Simulation summary

amorphous InGaZnO4 of low density (5.53 g/cm³), O atom (bonded to 1 In, 1 Ga and 2 Zn; 3.22 Å from the defect) at interstitial H (charge +1; as a hydroxyl; nearest metals Ga at 2.3 Å, In at 2.8 Å, In at 2.9 Å, In at 3.2 Å and In at 3.3 Å)
functional: DFT-r2SCAN
remark: not checked against measurements; a learned potential made the glass; without the cell's charged background, about 0.2 eV higher per unit of positive charge; with the core hole its sign may differ
O 1s binding energy shift without final-state effects, relative to the O average in the defect-free film: 0.78 eV
initial-state O 1s core-level binding energy shift relative to the same atom in the defect-free structure: 0.29 eV